Computed values

formula, symmetry, theory, remark, structural energy difference ΔE relative to the fcc phase [meV atom⁻¹]
Xe, Fmmm, MS0, doubtful: it includes the strain energy of another functional's geometry, 8.71